## Ni2B [I4/mcm], +2% biaxial strain in the (100) plane
PBE results
remark: doubtful
mean in-plane normal stress in the tension-positive convention: 7.395 GPa

## SiGe15 [P3m1], +2% biaxial strain in the (0001) plane, other dimensions held
PBEsol results
mean in-plane normal stress in the tension-positive convention: 3.100 GPa

## SrBaO2 [R-3m], -3.6% biaxial strain in the (11-20) plane, other dimensions held
PBEsol results
mean in-plane normal stress in the tension-positive convention: -8.581 GPa

## MgZn2O3 [Cm], +1.6% biaxial strain in the (001) plane
LDA results
mean in-plane normal stress in the tension-positive convention: 3.247 GPa

## ZnMg3O4 [R-3m], -2.25% biaxial strain in the (10-10) plane, other dimensions held
PBEsol results
remark: doubtful
mean in-plane normal stress in the tension-positive convention: -10.12 GPa

## TiZrBa2O6 [P4/mmm], +2.4% biaxial strain in the (001) plane, other dimensions held
PBEsol results
mean in-plane normal stress in the tension-positive convention: 8.657 GPa

## SnCsBrI2 perovskite [P4/mmm], +1.5% biaxial strain in the (001) plane, other dimensions held
PBEsol results
mean in-plane normal stress in the tension-positive convention: 0.691 GPa

## GaInO3 [R32], -2.25% biaxial strain in the (0001) plane
PBE results
mean in-plane normal stress in the tension-positive convention: -8.331 GPa